Calculated properties

Crystal & Space group & Theory & Remark & Lowest zone-center optical phonon frequency (negative if imaginary) [cm^-1] \\
\hline
rhombohedral V$_3$GaO$_6$ & R3 & MACE-MPA-0 (machine-learned potential) & doubtful & 42.45 \\
tetragonal WFeCo$_3$Cu$_3$ & P$\bar{4}$m2 & MACE-MPA-0 (machine-learned potential) & - & 99.20 \\
Sr2HfPbO6 & P4/mmm & MACE-MPA-0 (machine-learned potential) & - & -88.10 \\
orthorhombic InGaPBi & Pmm2 & MACE-MPA-0 (machine-learned potential) & doubtful: it relaxed to a cell whose proportions differ from the given one's by over 8% & 50.15 \\